Calculated properties

Calculations on a (100)-oriented surface of Mg2VN3 (space group Cmc2_1) with DFT (r2SCAN) yield an ionization energy of 4.37 eV.